Calculated properties

RhCl2(ads) → RhCl(ads) + Cl(ads) on Rh(111) at an O precoverage of 9.9 nm⁻², simulation cell of 1.01 nm² in the surface plane by optB88-vdW//rev-vdW-DF2 (remark: the same calculation in rev-vdW-DF2 missed its lab check on clean surfaces' barriers; the layer rearranges into a higher form than its reference, and a lower one may exist; the barrier may be too high, as the path starts above the reactants' lowest state; the search may have missed a lower arrangement of the layer; no saddle, and the path may rise further) -> peak energy of the proposed reaction pathway with respect to the adsorbed reactant 0.55 eV, proposed-path peak energy vs. separately adsorbed products 0.06 eV
surface step Ir(C2H4)(acac)* → Ir(C2H4)* + acac* on the Ir(111) surface, acac: acetylacetonate by r2SCAN+rVV10//rev-vdW-DF2 (remark: the same calculation in rev-vdW-DF2 missed its lab check; no saddle, and the path may rise further) -> peak energy of the proposed reaction pathway with respect to the adsorbed reactant 0.62 eV
*MoF5 → *MoF4 + *F over Mo(111) by r2SCAN+rVV10//rev-vdW-DF2 (remark: the same calculation in rev-vdW-DF2 missed its lab check; it probably has a faster way to split; no saddle, as the path falls straight to the products; a reactant or product has no intact minimum; further bonds break past the saddle) -> peak energy of the proposed reaction pathway with respect to the adsorbed reactant 0.13 eV, E_max of the proposed path vs. gas-phase reactant -5.49 eV
*SiH4 → *SiH3 + *H over Ru(10-11) by optB88-vdW//rev-vdW-DF2 (remark: the same calculation in rev-vdW-DF2 missed its lab check; a stray imaginary mode, so a lower structure may lie near; it probably has a faster way to split; no saddle was found on the path; further bonds break past the saddle) -> peak energy of the proposed reaction pathway with respect to the adsorbed reactant 0.00 eV, E_max of the proposed path vs. gas-phase reactant -2.09 eV
splitting of surface-bound SiCl2F into surface-bound SiCl2 and one fluorine adatom on the molybdenum/silicon-terminated (110) face of tetragonal MoSi2 by optB88-vdW//rev-vdW-DF2 (remark: the same calculation in rev-vdW-DF2 missed its lab check; no saddle was found on the path) -> peak energy of the proposed reaction pathway with respect to the adsorbed reactant 0.67 eV
surface dissociation step CoCl2* + * → CoCl* + Cl* on Al/Co-terminated CoAl(110) by optB88-vdW//rev-vdW-DF2 (remark: the same calculation in rev-vdW-DF2 missed its lab check; it probably has a faster way to split; no saddle was found on the path) -> peak energy of the proposed reaction pathway with respect to the adsorbed reactant 0.02 eV, E_max of the proposed path vs. gas-phase reactant -2.92 eV